Simulation summary

cubic Au (Fm-3m), off-center N on the Au site | r²SCAN + defect scattering theory | residual resistivity per atomic percent in the dilute limit 10.5 μΩ cm per at.%
TiSi2 (Fddd), Ru on Ti's site, with a the shortest axis and c the longest | LAK + defect scattering theory (remark: not checked against measurements) | orientationally averaged specific residual resistivity (dilute limit) 24.4 μΩ cm per at.%
orthorhombic NiSi (Pnma), off-center C on the Ni site | r²SCAN + defect scattering theory (remark: not checked against measurements) | orientationally averaged specific residual resistivity (dilute limit) 28.9 μΩ cm per at.% | specific residual resistivity along the a axis (dilute limit) 26.5 μΩ cm per at.% | b-axis residual resistivity per atomic percent in the dilute limit 25.1 μΩ cm per at.% | Δρ0,c per at.% in the dilute limit 35.2 μΩ cm per at.%
tetragonal WSi2 (I4/mmm), off-center B on the W site | PBEsol + defect scattering theory (remark: not checked against measurements; only the initial slope, as a whole at.% may add far less) | orientationally averaged specific residual resistivity (dilute limit) 110 μΩ cm per at.%
cubic NiSi2 (Fm-3m), point defect Cu_i | LAK + defect scattering theory (remark: not checked against measurements; the real crystal may never be dilute in its defects; may not be converged with the cell's size) | residual resistivity per atomic percent in the dilute limit 3.90 μΩ cm per at.%
hexagonal NbSi2 (P6222), point defect Pt_Nb | r²SCAN + defect scattering theory (remark: not checked against measurements) | orientationally averaged specific residual resistivity (dilute limit) 80.5 μΩ cm per at.% | specific residual resistivity along the a axis (dilute limit) 91.1 μΩ cm per at.% | Δρ0,c per at.% in the dilute limit 59.3 μΩ cm per at.%
tetragonal MoSi2 (I4/mmm), point defect Zn_Mo | PBEsol + defect scattering theory (remark: not checked against measurements; only the initial slope, as a whole at.% may add far less; may not be converged with the cell's size) | orientationally averaged specific residual resistivity (dilute limit) 140 μΩ cm per at.%
Al (No. 225), Bi at a substitutional site | r²SCAN + defect scattering theory | residual resistivity per atomic percent in the dilute limit 1.54 μΩ cm per at.%
cubic Al3Li (Pm-3m), off-center Cl on the Li site | r²SCAN + defect scattering theory (remark: not checked against measurements) | residual resistivity per atomic percent in the dilute limit 9.12 μΩ cm per at.%
W (Im-3m), Se on W's site | r²SCAN + defect scattering theory (remark: spin-orbit coupling would change it) | residual resistivity per atomic percent in the dilute limit 10.7 μΩ cm per at.%
monoclinic CuAl (C2/m), off-center Cl on the Cu site, Cu 4i site having Al as its 1NN at 2.38 Å, cell setting with β = 125° | r²SCAN + defect scattering theory (remark: not checked against measurements; a host atom left its site as it relaxed) | orientationally averaged specific residual resistivity (dilute limit) 23.2 μΩ cm per at.% | specific residual resistivity along the a axis (dilute limit) 27.7 μΩ cm per at.% | b-axis residual resistivity per atomic percent in the dilute limit 21.0 μΩ cm per at.% | Δρ0,c per at.% in the dilute limit 19.2 μΩ cm per at.%
Ni2Si (Pnma), Si vacancy | RPBE + defect scattering theory (remark: not checked against measurements) | orientationally averaged specific residual resistivity (dilute limit) 18.8 μΩ cm per at.%